DFT results

1. C11H10N2O6 (P-1): r2SCAN + SOC valence spin splitting 0.00 meV, valence spin splitting coefficient α 0.00 eV Å, conduction spin splitting 0.00 meV, conduction spin splitting coefficient α 0.00 eV Å
2. yttrium cobalt gallium boride (YCo2Ga2B) (P4/mmm): r²SCAN resistivity times mean free path along worst axis 24.7 ×10⁻¹⁶ Ω m², spin polarisation of current 70 %
3. Mo2Ru5GaB2 (P4/mbm): r²SCAN colour CIELAB (L*) 80, colour CIELAB (a*) 2, colour CIELAB (b*) 0.00, colour CIELAB (C*) 2
4. manganese iridium telluride (Mn2IrTe6) (P-31m): r2SCAN+rVV10 states at the Fermi level 0.27 per eV per atom
5. hafnium rhodium phosphide (HfRhP) (Pnma): r²SCAN states at Fermi level with spin-orbit coupling 0.07 per eV per atom, cohesive energy with spin-orbit coupling 6.20 eV/atom
6. HgO6Rb2Se2 (R-3m): r²SCAN volume 17.6 Å³/atom
7. intermetallic TaMnFe (Imma): r²SCAN net magnetic moment 1.25 μB/atom
8. SrAg2SiF8 (P2/m): r²SCAN r2SCAN gap without the coupling 2.54 eV
9. Mg3AgZn2 (P4/mmm): r²SCAN interband ε2 (0.5 eV) 65, interband ε2 (0.75 eV) 55, interband ε2 (1 eV) 59, interband ε2 (1.25 eV) 54, interband ε2 (1.5 eV) 32, interband ε2 (2 eV) 13
10. CaAg4Cl6 (Cm): r2SCAN+rVV10 calculated band gap 2.19 eV
11. intermetallic SrCu6Ga6 (Immm): r²SCAN states at the Fermi level 0.29 per eV per atom
12. SiTe4Tl2Zn (I-42m): r2SCAN+rVV10 mean Bader charge (Tl) 0.49 e, mean Bader charge (Zn) 0.59 e, mean Bader charge (Si) 0.84 e, mean Bader charge (Te) -0.60 e
13. C5H5BF3NO (P-1): r2SCAN+rVV10 energy above hull 218 meV/atom, cohesive energy 5.11 eV/atom, density 1.79 g/cm³
14. C19H24Cl2N2O9 (P1): HSE06 calculated band gap 3.76 eV
15. intermetallic YScZr2 (Amm2): r²SCAN permittivity at 633 nm (ε1) 3.0, permittivity at 633 nm (ε2) 31
16. HfAu8 (I4/mmm): r²SCAN electrons per atom (filled shells, Hf 5d) 3.0, band centre from the Fermi level (filled shells, Hf 5d) -3.78 eV, electrons per atom (filled shells, Au 5d) 9.7, band centre from the Fermi level (filled shells, Au 5d) -4.66 eV